MACE-MPA-0 (machine-learned potential) run on Ti2ZrSrBa2O9 (space group Cmmm) finished: volume = 14 Å³ per atom